## Mo2O3 (Ia-3), double counting: following, bands: r2scan, kelvin: 600
r²SCAN+DMFT at 600 K results
share of one kind of magnetic ion in the states at the poorer edge of the gap by DMFT: 85 %

## Cr4Co4Ga3 (I4/mmm)
r2SCAN results
magnetic moment: 0.00 μB/atom